At the HSE06 level, CaFeOS [P21] (-2.4% biaxial strain in the (100) plane) (remark: doubtful: a label or description may not fit the structure that was computed) shows a strain normal to the (100) plane of 1.840 %.
According to r2SCAN, β-cristobalite silicon(IV) oxide [I-42d] (+3% biaxial strain in the (100) plane) (remark: doubtful) has a strain normal to the (100) plane of 1.164 %.
At the r2SCAN+D3(BJ) level, Al4S4TeSe [Cm] (-4.5% biaxial strain in the (100) plane) shows a strain normal to the (100) plane of 5.100 %.
At the r2SCAN level, Na2CaSnSTe3 [Cm] (+3% biaxial strain in the (100) plane) shows a strain normal to the (100) plane of -3.055 %.
At the r2SCAN level, tantalum(V) oxide (Ta2O5) [Pmmn] (+1.6% biaxial strain in the (100) plane) shows a strain normal to the (100) plane of -1.205 %.
At the r2SCAN level, magnesium selenide (MgSe) [P42/mnm] (+0.8% biaxial strain in the (100) plane) (remark: doubtful: two programs disagree under PBEsol) shows a strain normal to the (100) plane of -1.553 %.
At the r2SCAN level, MnCo2Sn3 [Cmmm] (+1% biaxial strain in the (100) plane) (remark: doubtful: the cells may be in different spin or electronic states, so their differences needn't come from the stated change) shows a strain normal to the (100) plane of -0.218 %.
At the r2SCAN+rVV10 level, plumbous oxide (PbO) [Pnma] (-3% biaxial strain in the (100) plane) shows a strain normal to the (100) plane of 2.225 %.
According to r2SCAN, CaMg2Ag2 [I4/mmm] (-1% biaxial strain in the (100) plane) (remark: doubtful: the k-mesh, or the interpolation on it, may be too coarse) has a strain normal to the (100) plane of 1.406 %.
According to r2SCAN, HfSnO4 [Cmmm] (-2.25% biaxial strain in the (100) plane) has a strain normal to the (100) plane of 0.988 %.